Simulation summary

With MACE-MPA-0 (machine-learned potential), we obtain for YAlO$_3$ (space group R$\bar{3}$c) an energy difference ΔE with respect to the Pnma phase of 29.03 meV/atom.

Calculations on AlB$_2$P$_3$ (space group P3m1) with PET-OMAD-S (machine-learned potential) (remark: doubtful: it includes the strain energy of another functional's geometry) yield a formation energy from the elements of 0.05 eV/atom.

Calculations on Ag$_2$PbGeTe$_4$ (space group Ama2) (-2.4% biaxial (001) strain at constant perpendicular cell length) with optB88-vdW yield a reciprocal of the direction-averaged inverse hole effective mass of 0.255 m_e.

Calculations on Ag$_4$PdCuSn$_2$ (space group Pm) (+1.5% (001) biaxial strain) with r2SCAN yield a DOS within ~0.2 eV of E$_F$ of 0.290 states/eV per atom.

With SevenNet-l3i5 (machine-learned potential), we obtain for Ba$_4$Ti$_3$O$_{10}$ (space group Cmce) (uniaxial strain ∥ [010]: -1.5%) a V/N of 14.3 Å³/atom.

With SevenNet-l3i5+D3(BJ) (machine-learned potential), we obtain for ordered Sc$_{0.75}$In$_{0.25}$N (space group P2$_1$/m) (uniaxial [100] strain of +1.5%, laterally clamped) an energy difference ΔE with respect to the unstrained lattice of 2.777 meV/atom and an axial stress under uniaxial loading (tensile positive) of 5.021 GPa.

Calculations on Cu$_2$GeSiO$_6$ (space group R3) with MACE-MPA-0 (machine-learned potential) yield a V/N of 9.7 Å³/atom.

Calculations on a sheet of Mo2ReS3Se3 (+0.75% biaxial strain in its plane) with r2SCAN+rVV10 (remark: doubtful) yield a WF of 4.32 eV.

Calculations on SnC (space group R3m) (-0.75% (0001) biaxial strain) with PBE yield a reciprocal of the direction-averaged inverse hole effective mass of 0.190 m_e, an energy difference ΔE with respect to the unstrained lattice of 1.787 meV/atom and a mean in-plane normal stress in the tension-positive convention of -2.371 GPa.

Calculations on LaLuAl2O6 (space group P-3m1) with PBEsol yield a V/N of 12.4 Å³/atom.

With PBE, we obtain for MnGeO$_4$ (space group Cmmm) (remark: not the ground state) a magnetization M of 0.50 μB/atom.

Calculations on ordered Ta$_{0.5}$Nb$_{0.5}$P (space group Pmm2) with PBE yield a formation energy from the elements of -0.97 eV/atom.